{"formula": "h-boron nitride", "case": "beryllium–silicon complex (BeB–SiB), at the measured lattice, charge -1, spin 1/2, about C1 symmetry, nucleus: N with 3 B at 1.44 to 1.45 Å, 3.17 Å from the atom with the most spin", "xc": "DD-PBE0 on HSE06 geometries", "remark": "this charge is never the stable one", "isotropic ¹⁴N hyperfine coupling a [MHz]": 13.1, "axial ¹⁴N hyperfine coupling b (A∥ = a + 2b) [MHz]": 2.61, "quadrupole coupling eQVzz/h of ¹⁴N [MHz]": -0.22, "net spin on the atom (in its Voronoi cell) [electrons]": 0.065}
{"formula": "wurtzite aluminium nitride", "case": "magnesium–zirconium complex (MgAl–ZrAl), charge +1, spin 1/2, about Cs symmetry, nucleus: N with 3 Al at 1.91 Å and 1 Mg at 2.18 Å, with the most spin", "xc": "hybrid DFT (HSE06)", "isotropic ¹⁴N hyperfine coupling a [MHz]": 17.1, "axial ¹⁴N hyperfine coupling b (A∥ = a + 2b) [MHz]": 31.0, "quadrupole coupling eQVzz/h of ¹⁴N [MHz]": 5.16, "field-gradient asymmetry η": 0.01, "net spin on the atom (in its Voronoi cell) [electrons]": 0.652, "net s spin on the atom (in its PAW sphere) [electrons]": 0.015}